compound	symmetry	system	theory	remark	result
gas-phase dissociation Cu(nacnac)(NH3) → Cu(NH3) + nacnac	-	nacnac: N,N'-dimethyl-2,4-pentanediiminato	PBE0-D3(BJ)//ωB97X-D3(BJ)	not checked against measurements	0 K bond dissociation energy 3.62 eV
Ir(111) with 1.0 Br/nm² on the terrace	-	etch step *IrBr + *Br → IrBr2(g) (the Ir is an adatom, and takes Br from the terrace), 1.02 nm² cell	transition-state theory on RPBE//r2SCAN+rVV10	not checked against measurements; the products lie above the transition state; the saddle may be that of another motion	log10(k/s⁻¹) for barrier crossing at 25 °C 9.1; log10(k/s⁻¹) for barrier crossing at 250 °C 10.6; log10(k/s⁻¹) for barrier crossing at 600 °C 11.3
SiH3Cl adsorbed on Si-terminated IrSi(011) (axes b < a < c)	-	-	r2SCAN+rVV10//rev-vdW-DF2	the same calculation in rev-vdW-DF2 missed its lab check on binding energies; some starts fell apart, so it may be short-lived	harmonic ΔG_ads at 200 °C, 10 Pa 0.62 eV; harmonic ΔG_ads at 300 °C, 10 Pa 0.83 eV; harmonic ΔG_ads at 400 °C, 10 Pa 1.04 eV
an O vacancy near the interface of SiO2 on the polar faces of GaN	-	1.4 Å into the amorphous SiO2 from interface 2, the N face, (000-1), of GaN against SiO2, at a site bonded to 2 Si	r2SCAN	one site in one model; includes a wider rearrangement of the stack; not converged with the cell's size; the same calculation in HSE06 missed its lab check	(+2/0) charge transition level above the VBM of GaN 1.90 eV
monoclinic (P21/c) ZrO2 with La on 6.25% of the cation sites, Al on 6.25% of the cation sites and compensating vacancies on 3.12% of the O sites	-	stress-free, one quasi-random Zr28La2Al2O62 cell	HSE06	-	orientationally averaged static dielectric constant, clamped cell 19.8; smallest principal component of the clamped static dielectric tensor 17.2; intermediate principal low-frequency dielectric constant at constant strain, ionic plus electronic 20.1; ε_max^S (static, largest principal value) 22.0
N adsorbed on clean Cu(100), coverage 7.9 nm⁻²	-	1.01 nm² cell	r2SCAN+rVV10	from a provisional projection	mean ICOHP of the intact Cu–Cu back bonds before modification, for surface Cu bonded to 2 N of the added atoms -0.91 eV; mean ICOHP per intact Cu–Cu back bond in the modified surface, surface Cu carrying 2 added N -0.51 eV
the reaction MoOCl3* + AlH3* → AlH3Cl* + MoOCl2* on Mo(110)	-	-	optB88-vdW//rev-vdW-DF2	this method puts whole depositions too far uphill; a bond is so stretched that an adsorbate may be little more than its pieces	reaction energy with each species adsorbed separately 0.11 eV
Pca2₁ ZrO2 with 6.25% Gd on cation sites, compensated by vacancies on 1.56% of O sites	-	(001) film at +2% biaxial strain, one quasi-random Zr30Gd2O63 cell	r2SCAN+rVV10	not checked against measurements	unit-cell parameter a 5.382 Å; b-axis lattice parameter 5.190 Å; unit-cell dimension along the c axis 5.063 Å
the aqueous reaction HF + Si(NH2)3(CH2SiH3) → SiH3(CH3) + SiF(NH2)3	-	undissociated molecules at 1 mol/L in pure water, no explicit solvent	ωB97M-V/SMD//B3LYP-D4	checked against only a few measurements; the continuum hydrates HF too weakly	Δ_rG(25 °C) -148.0 kJ mol⁻¹; electronic energy of reaction -137.7 kJ mol⁻¹
L12 Pt3Ag	Pm-3m	(111) top surface, current in that plane and perpendicular to [10-1], single crystal with fully diffuse surfaces	r2SCAN + a Boltzmann size-effect model	not checked against measurements; its bulk resistivity comes from a calculation that missed its lab check	thin-film resistivity at 295 K and 5 nm thickness 14.1 μΩ·cm; thin-film resistivity at 295 K and 10 nm thickness 11.9 μΩ·cm; thin-film resistivity at 295 K and 20 nm thickness 10.6 μΩ·cm
reaction HCO(a) → CH(a) + O(a) on RhSi(011) in the MnP structure with Si termination (axes b < a < c)	-	-	RPBE//rev-vdW-DF2	-	forward activation barrier from the adsorbed reactant 1.26 eV
the aqueous equilibrium [Sr(H2O)9]²⁺ + C2H3O2⁻ ⇌ [Sr(C2H3O2)(H2O)8]⁺ + H2O	-	ligand, in any protonation state: acetate	r2SCAN-D4/SMD//B3LYP-D4 with no outer waters	the same calculation in ωB97M-V/SMD missed its lab check; the method's mean absolute error on like measurements is 8.8 log units	log stability constant (log₁₀ K) at 25 °C 3.3
one added water molecule (whole or as two hydroxyls) in amorphous InGaZnO4 of low density (5.24 g/cm³)	-	at a site beside a void where it rests at charge 0 as two hydroxyls, with O bonded to Ga at 1.89 Å, In at 2.20 Å, and O bonded to Zn at 2.11 Å, Zn at 2.12 Å, In at 2.28 Å	r2SCAN	a learned potential made the glass; not checked against measurements, and a related check on crystals missed; one site in one model; includes a lasting rearrangement of the glass	energy of two hydroxyls relative to the intact molecule -0.17 eV
polar Pca2₁ phase of ZrO2 with 6.25 cat.% Ce	-	(001) film at -2% biaxial strain, one quasi-random Zr30Ce2O64 cell, single domain, axis 1 the long one and 3 along the polarization as counted from fluorite	PBEsol	not checked against measurements	elastic stiffness constant C11 416 GPa; elastic stiffness constant C22 377 GPa; elastic stiffness constant C33 392 GPa; elastic stiffness constant C23 147 GPa; elastic stiffness constant C13 140 GPa; elastic stiffness constant C12 191 GPa
4-layer stack of BN in Ab Ca Ab Ba stacking	-	sites lettered from the bottom, anions in capitals	rev-vdW-DF2	not checked against measurements	VBM relative to the vacuum level above -5.947 eV; CBM vs. vacuum (top surface) -1.722 eV
SiO2(0001) (α-quartz, 9.7 geminal SiOH/nm²)	-	ordered monolayer of the silanetriol C11H26O4Si (O-H* + R-Si(OH)3 → O-Si(OH)2R* + H2O, R = 11-hydroxyundecyl), 3.25 molecules per nm², 2 per cell	BEEF-vdW on rev-vdW-DF2 geometries	this kind of calculation missed its lab check; such changes were mostly too negative; the silanes aren't cross-linked; includes a rearrangement of the surface	Φ_coated − Φ_uncoated (step in E_vac at zero band bending) -0.45 eV
strontium-doped tetragonal ZrO2 (P42/nmc) with a dopant cation fraction of 6.25%, compensating oxygen vacancies at a site fraction of 3.12% and the dopants filling neighboring cation planes one by one along the polar phase's c direction	-	stress-free, Zr30Sr2O62 cell	r2SCAN+rVV10	not checked against measurements; the tetragonal cell is distorted, and is tetragonal only on average	average ion-clamped dielectric constant ε_∞ 4.95
dissociation of adsorbed MoOBr2 into MoOBr* and Br* on Si-terminated Mo3Si(110)	-	-	optB88-vdW//rev-vdW-DF2	this method puts whole depositions too far uphill	reaction energy with each species adsorbed separately 0.11 eV
Si2H6* → 2 SiH3* on the Si-terminated PtSi(011) surface (b < a < c)	-	-	r2SCAN+rVV10//rev-vdW-DF2	not checked against measurements	reaction energy with each species adsorbed separately -1.85 eV
MnP-type NiSi with Mg substituted on Ni sites at the (110) twin boundary	-	one solute atom per 0.68 nm²	r2SCAN	not checked against measurements; the fracture surfaces are metastable	effect of solute on work of separation, per solute atom, Rice-Wang (positive = cohesion-enhancing, negative = embrittling), without solute rearrangement to other surface sites -2.10 eV; ΔW_sep per unit area, no solute redistribution after cleavage -0.49 J/m²; surface segregation energy from a substitutional site in bulk NiSi, solute left at its as-cleaved site (negative if bound) -2.97 eV
Σ59 (553)[1-10] symmetric tilt grain boundary in diamond-cubic Si	-	-	HSE06	not checked against measurements; may depend on the cell's size	GB energy 0.432 J/m²
clean Si(001)-2×1, with its top two layers of Ge	-	reaction BH3(g) → BH2* + H* (dissociative adsorption) at the two atoms of one dimer (bare Ge and bare Ge), 2.36 nm² cell	RPBE//r2SCAN+rVV10	r2SCAN+rVV10 missed its lab check on barriers	E_a from the adsorbed state 0.20 eV; relative energy of the transition state (zero = separated reactants) -0.64 eV; activation energy for the back reaction 0.16 eV
wurtzite ZnO with Mg on 50% of the cation sites	-	(0001) film at 0% biaxial strain, one quasi-random Zn24Mg24O48 cell, single domain	r2SCAN+rVV10	-	clamped-ion term e33^(0) -0.39 C m⁻²; internal-strain contribution to the piezoelectric constant e33 1.93 C m⁻²; clamped-ion elastic stiffness C33 283 GPa
m-HfO2	-	Ti–N defect pair (Ti(Hf)–N(i)), charge +3, C1 symmetry, local vibrational mode: the 2nd highest of 2	r2SCAN	the structure may be metastable in r2SCAN; may lie within the host's longitudinal optical band	fraction of the mode's kinetic energy localized on the defect's N atom 0.47; fraction of the mode's kinetic energy on one O atom 1.40 Å from the defect N atom 0.20; fraction of the mode's kinetic energy on one O atom 1.44 Å from the defect N atom 0.05; fraction of the mode's kinetic energy on one O atom 1.43 Å from the defect N atom 0.02
aqueous reaction H2O + [BF(OH)2(OSiH3)]⁻ → [BF(OH)3]⁻ + SiH3(OH)	-	undissociated molecules at 1 mol/L in pure water, no explicit solvent	ωB97M-V/C-PCM//B3LYP-D4	checked against only a few measurements	Δ_rG(25 °C) 9.4 kJ mol⁻¹
a-Al2O3 with 7.2 F/nm²	-	reaction Al(py)* + 3 F* → Al vacancy + AlF3(py)(g) (py = pyridine) at a top Al atom (originally bonded to 2 O and 2 F), 1.11 nm² cell	r2SCAN+rVV10	not checked against measurements; one patch of a glass that a learned potential made; the surface is metastable, as it has a lower form	energy change on desorption of the etch product 3.26 eV
reaction of the F⁻ anion with the silicon nitride model compound Si(NHSiH3)(NH2)2-NHSiH3 to break the Si–N bond under aqueous conditions	-	3 further explicit waters, etchant at 1 mol/L, associative path	r2SCAN-D4/SMD//B3LYP-D4	this method missed its lab check	ΔG(separated reactants → reactant complex) at 25 °C 18.2 kJ mol⁻¹; G(TS1) − G(separated reactants) for Si–F formation at 25 °C 49.6 kJ mol⁻¹; free energy of intermediate 1 (adduct) at 25 °C with respect to the separated reactants 33.4 kJ mol⁻¹; ΔG(IM2) relative to isolated reactants (adduct, T = 25 °C) 60.5 kJ mol⁻¹; Gibbs energy ΔG of the Si–N bond-breaking transition state TS3 at 25 °C referenced to infinitely separated reactants 73.1 kJ mol⁻¹; Gibbs free energy of the product complex relative to the separated reactants at 25 °C 7.2 kJ mol⁻¹
amorphous 1:3:6 indium-gallium-zinc oxide	-	O atom (bonded to 1 In and 2 Zn at 1.97 to 2.11 Å), defect-free, quenched sample 3	LAK on r2SCAN geometries	such values missed their lab check; a learned potential made the glass	¹⁷O quadrupole coupling constant (C_Q) 4.21 MHz
(0001)-oriented wurtzite-type Al0.67Sc0.33N between Ru(0001) electrodes at zero bias	-	8 cation planes thick, ordered alloy with zigzag chains of the rarer cation, hcp Ru strained to fit the film, abrupt single-domain model	PBEsol on r2SCAN+rVV10 geometries	not checked against measurements	out-of-plane electric field E_film (negative if opposed to the polarization P) 1.7 MV/cm
amorphous Ga-Zn oxide (Ga:Zn = 2:1)	-	Zn atom (bonded to 4 O at 1.99 to 2.04 Å), defect-free, quenched sample 1	r2SCAN	such values missed their lab check; a learned potential made the glass	⁶⁷Zn quadrupolar coupling constant C_Q -9.7 MHz; quadrupole asymmetry parameter η 0.64
SiH2(NMe2)2 adsorbed on TiN(111), with a full layer of NH in the places of the next N	-	coverage 1.08 per nm², intact	r2SCAN+rVV10	an idealized termination	adsorption-induced deformation energy of the surface 0.03 eV; adsorbate deformation energy 0.08 eV; interaction energy of adsorbate and substrate frozen in their adsorbed geometries -0.63 eV; nonlocal dispersion component of E_ads -0.44 eV
gaseous B2(OH)4	-	name: tetrahydroxydiboron	B2GP-PLYP-D3(BJ)//ωB97X-D3(BJ)	the ion is at best metastable	IP_ad 9.44 eV